| Formula | Symmetry | Functional | Result |
|---|---|---|---|
| Pt3Sn2 | Cmcm | r²SCAN | orbital-resolved DOS at EF for Pt 5d (eV⁻¹ per Pt atom) 0.28; orbital-resolved DOS at EF for Sn 5s (eV⁻¹ per Sn atom) 0.082; orbital-resolved DOS at EF for Sn 5p (eV⁻¹ per Sn atom) 0.28 |
| Na3Mn4F12 | Im-3 | r2SCAN+U | orbital-resolved DOS at EF for Mn 3d (eV⁻¹ per Mn atom) 0.53; orbital-resolved DOS at EF for F 2p (eV⁻¹ per F atom) 0.10 |
| Sc4NiAl3 | P4/mmm | r²SCAN | orbital-resolved DOS at EF for Sc 3d (eV⁻¹ per Sc atom) 0.47; orbital-resolved DOS at EF for Ni 3d (eV⁻¹ per Ni atom) 0.46; orbital-resolved DOS at EF for Al 3p (eV⁻¹ per Al atom) 0.16 |
| Y8GaTe4S3 | R-3m | r2SCAN+rVV10 | orbital-resolved DOS at EF for Y 4d (eV⁻¹ per Y atom) 0.41; orbital-resolved DOS at EF for Ga 4s (eV⁻¹ per Ga atom) 0.003; orbital-resolved DOS at EF for Ga 4p (eV⁻¹ per Ga atom) 0.15; orbital-resolved DOS at EF for Te 5s (eV⁻¹ per Te atom) 0.004; orbital-resolved DOS at EF for Te 5p (eV⁻¹ per Te atom) 0.063; orbital-resolved DOS at EF for S 3p (eV⁻¹ per S atom) 0.034 |
| LaNiAsO | P4/nmm | r²SCAN | orbital-resolved DOS at EF for La 5d (eV⁻¹ per La atom) 0.14; orbital-resolved DOS at EF for La 4f (eV⁻¹ per La atom) 0.054; orbital-resolved DOS at EF for Ni 3d (eV⁻¹ per Ni atom) 0.66; orbital-resolved DOS at EF for As 4s (eV⁻¹ per As atom) 0.012; orbital-resolved DOS at EF for As 4p (eV⁻¹ per As atom) 0.51; orbital-resolved DOS at EF for O 2p (eV⁻¹ per O atom) 0.037 |
| LaYRu2Si2 | P4mm | r²SCAN | orbital-resolved DOS at EF for La 5d (eV⁻¹ per La atom) 1.02; orbital-resolved DOS at EF for La 4f (eV⁻¹ per La atom) 0.095; orbital-resolved DOS at EF for Y 4d (eV⁻¹ per Y atom) 1.08; orbital-resolved DOS at EF for Ru 4d (eV⁻¹ per Ru atom) 0.55; orbital-resolved DOS at EF for Si 3p (eV⁻¹ per Si atom) 0.33 |
| SrInAlGe2 | P3m1 | r²SCAN | orbital-resolved DOS at EF for Sr 4d (eV⁻¹ per Sr atom) 0.037; orbital-resolved DOS at EF for In 5s (eV⁻¹ per In atom) 0.027; orbital-resolved DOS at EF for In 5p (eV⁻¹ per In atom) 0.024; orbital-resolved DOS at EF for Al 3p (eV⁻¹ per Al atom) 0.020; orbital-resolved DOS at EF for Ge 4s (eV⁻¹ per Ge atom) 0.010; orbital-resolved DOS at EF for Ge 4p (eV⁻¹ per Ge atom) 0.081 |
| CaCu2In5 | Immm | r²SCAN | orbital-resolved DOS at EF for Ca 3d (eV⁻¹ per Ca atom) 0.22; orbital-resolved DOS at EF for Cu 3d (eV⁻¹ per Cu atom) 0.060; orbital-resolved DOS at EF for In 5s (eV⁻¹ per In atom) 0.065; orbital-resolved DOS at EF for In 5p (eV⁻¹ per In atom) 0.24 |
| Ti3Tc2Ag | P4/mmm | r²SCAN | orbital-resolved DOS at EF for Ti 3d (eV⁻¹ per Ti atom) 0.86; orbital-resolved DOS at EF for Tc 4d (eV⁻¹ per Tc atom) 0.28; orbital-resolved DOS at EF for Ag 4d (eV⁻¹ per Ag atom) 0.13 |
| BaCa4Mg2 | Cmmm | r²SCAN | orbital-resolved DOS at EF for Ba 5d (eV⁻¹ per Ba atom) 1.62; orbital-resolved DOS at EF for Ca 3d (eV⁻¹ per Ca atom) 0.79 |
| TaNiIr | C2/m | r²SCAN | orbital-resolved DOS at EF for Ta 5d (eV⁻¹ per Ta atom) 0.52; orbital-resolved DOS at EF for Ni 3d (eV⁻¹ per Ni atom) 0.66; orbital-resolved DOS at EF for Ir 5d (eV⁻¹ per Ir atom) 0.21 |
| MoAlGe | P3_212 | r²SCAN | orbital-resolved DOS at EF for Mo 4d (eV⁻¹ per Mo atom) 1.56; orbital-resolved DOS at EF for Al 3p (eV⁻¹ per Al atom) 0.16; orbital-resolved DOS at EF for Ge 4s (eV⁻¹ per Ge atom) 0.029; orbital-resolved DOS at EF for Ge 4p (eV⁻¹ per Ge atom) 0.12 |
| Sc2ZrPt3 | Cmmm | r²SCAN | orbital-resolved DOS at EF for Sc 3d (eV⁻¹ per Sc atom) 0.64; orbital-resolved DOS at EF for Zr 4d (eV⁻¹ per Zr atom) 1.13; orbital-resolved DOS at EF for Pt 5d (eV⁻¹ per Pt atom) 0.30 |
| Zr4NbNi5Sn5 | R3m | r²SCAN | orbital-resolved DOS at EF for Zr 4d (eV⁻¹ per Zr atom) 0.23; orbital-resolved DOS at EF for Nb 4d (eV⁻¹ per Nb atom) 1.27; orbital-resolved DOS at EF for Ni 3d (eV⁻¹ per Ni atom) 0.27; orbital-resolved DOS at EF for Sn 5s (eV⁻¹ per Sn atom) 0.004; orbital-resolved DOS at EF for Sn 5p (eV⁻¹ per Sn atom) 0.10 |
| Au4InBi2Sb | I4/mmm | r2SCAN+rVV10 | orbital-resolved DOS at EF for Au 5d (eV⁻¹ per Au atom) 0.12; orbital-resolved DOS at EF for In 5s (eV⁻¹ per In atom) 0.17; orbital-resolved DOS at EF for In 5p (eV⁻¹ per In atom) 0.36; orbital-resolved DOS at EF for Bi 6s (eV⁻¹ per Bi atom) 0.029; orbital-resolved DOS at EF for Bi 6p (eV⁻¹ per Bi atom) 0.74; orbital-resolved DOS at EF for Sb 5s (eV⁻¹ per Sb atom) 0.059 |
| Lu2Ni2In | P4/mbm | r²SCAN | orbital-resolved DOS at EF for Lu 5d (eV⁻¹ per Lu atom) 0.47; orbital-resolved DOS at EF for Lu 4f (eV⁻¹ per Lu atom) 0.004; orbital-resolved DOS at EF for Ni 3d (eV⁻¹ per Ni atom) 0.39; orbital-resolved DOS at EF for In 5s (eV⁻¹ per In atom) 0.028; orbital-resolved DOS at EF for In 5p (eV⁻¹ per In atom) 0.56 |